Fr5AgSb2 in R-3m / r²SCAN+rVV10 / calculated bandgap 0.71 eV
MoFe2B4 in Immm / r2SCAN / calculated bandgap 0.00 eV